Task: estimate the TASK on r2SCAN geometries result for heavily arsenic-doped 3C-SiC (F-43m) with 1.56% silicon-site substitution (7.6×10²⁰ cm⁻³) (non-SOC calculation, ordered array of neutral impurities, host at its undoped r2SCAN lattice constants) (remark: the same calculation in HSE06 missed its lab check).
Answer: Drude effective mass of the dopant-free host with as many conduction electrons, modelled with rigid bands 0.322 m_e and bare plasma energy for the same number of electrons in the rigid bands of the undoped host 1.80 eV

Task: estimate the TASK on r2SCAN geometries result for F-43m 3C-SiC with N impurities filling 3.7% of the C sites (N_N = 1.8×10²¹ cm⁻³) (non-SOC calculation, ordered array of neutral impurities, host at its undoped r2SCAN lattice constants) (remark: the same calculation in HSE06 missed its lab check).
Answer: Drude effective mass of the dopant-free host with as many conduction electrons, modelled with rigid bands 0.356 m_e and bare plasma energy for the same number of electrons in the rigid bands of the undoped host 2.63 eV

Task: estimate the TASK on r2SCAN geometries result for heavily antimony-doped 3C-SiC (F-43m) with 0.926% silicon-site substitution (4.5×10²⁰ cm⁻³) (non-SOC calculation, ordered array of neutral impurities, host at its undoped r2SCAN lattice constants) (remark: the same calculation in HSE06 missed its lab check).
Answer: Drude effective mass of the dopant-free host with as many conduction electrons, modelled with rigid bands 0.308 m_e and bare plasma energy for the same number of electrons in the rigid bands of the undoped host 1.42 eV

Q: What does HSE06 on r2SCAN geometries give for Si (Fd-3m) with Tl on 1.56% of the Si sites (7.7×10²⁰ cm⁻³) (periodic array of neutral dopants, at the undoped r2SCAN lattice, no spin-orbit coupling) (remark: this method missed its lab check)?
A: The conductivity effective mass of the undoped host with the same number of holes in the rigid-band model is 0.370 m_e and the unscreened plasmon energy of the undoped host at matched hole density in the rigid-band approximation (RBA) is 1.70 eV.

Q: What does TASK on r2SCAN geometries give for Si3Ge (P-4m2) with P on 4.17% of the Si sites (1.5×10²¹ cm⁻³) (ordered alloy, periodic array of neutral dopants, site beside 4 Si, at the undoped r2SCAN lattice, site symmetry -42m, no spin-orbit coupling) (remark: the same calculation in HSE06 missed its lab check; another form is close in energy, and other methods may prefer it)?
A: The Drude effective mass of the dopant-free host with as many conduction electrons, modelled with rigid bands is 0.453 m_e and the bare plasma energy for the same number of electrons in the rigid bands of the undoped host is 2.14 eV.

Task: estimate the HSE06 on r2SCAN geometries result for F-43m 3C-SiC with As impurities filling 6.25% of the Si sites (N_As = 3.0×10²¹ cm⁻³) (non-SOC calculation, ordered array of neutral impurities, host at its undoped r2SCAN lattice constants) (remark: this method missed its lab check).
Answer: Drude effective mass of the dopant-free host with as many conduction electrons, modelled with rigid bands 0.402 m_e and bare plasma energy for the same number of electrons in the rigid bands of the undoped host 3.22 eV

Q: What does TASK on r2SCAN geometries give for Ga-doped Si (Fd-3m, 7.7×10²⁰ cm⁻³, 1.56 at.% substitutional Ga) (non-SOC calculation, ordered array of neutral impurities, host at its undoped r2SCAN lattice constants) (remark: the same calculation in HSE06 missed its lab check)?
A: The conductivity effective mass of the undoped host with the same number of holes in the rigid-band model is 0.332 m_e and the unscreened plasmon energy of the undoped host at matched hole density in the rigid-band approximation (RBA) is 1.79 eV.

Task: estimate the HSE06 on r2SCAN geometries result for SiGe (F-43m) with Ga on 3.7% of the Si sites (8.7×10²⁰ cm⁻³) (ordered alloy, periodic array of neutral dopants, at the undoped r2SCAN lattice, no spin-orbit coupling) (remark: this method missed its lab check).
Answer: conductivity effective mass of the undoped host with the same number of holes in the rigid-band model 0.329 m_e and unscreened plasmon energy of the undoped host at matched hole density in the rigid-band approximation (RBA) 1.91 eV

Q: What does TASK on r2SCAN geometries give for SiGe (space group F-43m) doped with 2.2×10²⁰ cm⁻³ Bi occupying 0.926% of the Ge sublattice (periodically doped ordered alloy, neutral impurities, r2SCAN cell parameters from before doping, excluding SOC) (remark: the same calculation in HSE06 missed its lab check)?
A: The Drude effective mass of the dopant-free host with as many conduction electrons, modelled with rigid bands is 0.306 m_e and the bare plasma energy for the same number of electrons in the rigid bands of the undoped host is 0.988 eV.

Task: estimate the HSE06 on r2SCAN geometries result for SiGe (F-43m) with In on 6.25% of the Ge sites (1.5×10²¹ cm⁻³) (ordered alloy, periodic array of neutral dopants, at the undoped r2SCAN lattice, no spin-orbit coupling) (remark: this method missed its lab check).
Answer: conductivity effective mass of the undoped host with the same number of holes in the rigid-band model 0.349 m_e and unscreened plasmon energy of the undoped host at matched hole density in the rigid-band approximation (RBA) 2.41 eV

Q: What does r²SCAN give for F-43m 3C-SiC with Ga impurities filling 6.25% of the Si sites (N_Ga = 3.0×10²¹ cm⁻³) (non-SOC calculation, ordered array of neutral impurities, host at its undoped r2SCAN lattice constants) (remark: the same calculation in HSE06 missed its lab check)?
A: The conductivity effective mass of the undoped host with the same number of holes in the rigid-band model is 0.734 m_e and the unscreened plasmon energy of the undoped host at matched hole density in the rigid-band approximation (RBA) is 2.38 eV.

Q: What does r²SCAN give for Ga-doped Si (Fd-3m, 9.2×10²⁰ cm⁻³, 1.85 at.% substitutional Ga) (non-SOC calculation, ordered array of neutral impurities, host at its undoped r2SCAN lattice constants) (remark: the same calculation in HSE06 missed its lab check)?
A: The conductivity effective mass of the undoped host with the same number of holes in the rigid-band model is 0.372 m_e and the unscreened plasmon energy of the undoped host at matched hole density in the rigid-band approximation (RBA) is 1.85 eV.

Task: estimate the LAK on r2SCAN geometries result for Si$_{3}$Ge (P-4m2) doped with indium to 7.5×10²⁰ cm⁻³ (6.25% of the germanium sites) (periodically doped ordered alloy, neutral impurities, r2SCAN cell parameters from before doping, excluding SOC) (remark: the same calculation in HSE06 missed its lab check).
Answer: conductivity effective mass of the undoped host with the same number of holes in the rigid-band model 0.359 m_e and unscreened plasmon energy of the undoped host at matched hole density in the rigid-band approximation (RBA) 1.70 eV

Q: What does TASK on r2SCAN geometries give for heavily arsenic-doped 3C-SiC (F-43m) with 0.926% silicon-site substitution (4.5×10²⁰ cm⁻³) (non-SOC calculation, ordered array of neutral impurities, host at its undoped r2SCAN lattice constants) (remark: the same calculation in HSE06 missed its lab check)?
A: The Drude effective mass of the dopant-free host with as many conduction electrons, modelled with rigid bands is 0.308 m_e and the bare plasma energy for the same number of electrons in the rigid bands of the undoped host is 1.42 eV.

Q: What does TASK on r2SCAN+rVV10 geometries give for 2H-MoSe$_{2}$:V (P63/mmc, 12.5% Mo-site substitution, [V] = 2.0×10²¹ cm⁻³) (layered crystal in bulk form, neutral dopant superlattice, r2SCAN+rVV10 cell parameters of the undoped host, SOC excluded) (remark: the same calculation in HSE06 missed its lab check)?
A: The conductivity effective mass of the undoped host with the same number of holes in the rigid-band model is 1.01 m_e and the unscreened plasmon energy of the undoped host at matched hole density in the rigid-band approximation (RBA) is 1.66 eV.

Q: What does TASK on r2SCAN geometries give for F-43m 3C-SiC with As impurities filling 6.25% of the C sites (N_As = 3.0×10²¹ cm⁻³) (non-SOC calculation, ordered array of neutral impurities, host at its undoped r2SCAN lattice constants) (remark: the same calculation in HSE06 missed its lab check)?
A: The Drude effective mass of the dopant-free host with as many conduction electrons, modelled with rigid bands is 0.385 m_e and the bare plasma energy for the same number of electrons in the rigid bands of the undoped host is 3.29 eV.